[HSE06] ordered Ba1.5Sr0.5HfSe3S in C2: calculated band gap = 3.45 eV